amorphous SiO2 with a surface OH density of 4.1 nm⁻², band of the bend of OH bonded to Si (the highest in wavenumber of 3 such; one mode per cell) at the reacting site before the step O-H* + SiMe3(NC4H8) → O-SiMe2(NC4H8)* + CH4, cell covering 1.5 square nanometres; r2SCAN+rVV10 (remark: such values missed their lab check in r2SCAN+rVV10; one small patch, and a learned potential made the glass); harmonic wavenumber: 1073 cm-1; harmonic wavenumber with D in place of H: 827 cm-1
bare β-Si3N4(0001), band of the rock of CH3 bonded to N (the 2nd highest in wavenumber of 3 such; 2 modes per cell) at the reacting site after the step SiMe3(NMe2) → SiMe3* + NMe2*, 1.5 nm² cell; DFT-PBEsol (remark: such values missed their lab check in r2SCAN+rVV10; the product may have lower forms); harmonic wavenumber (intensity-weighted mean): 1096 cm-1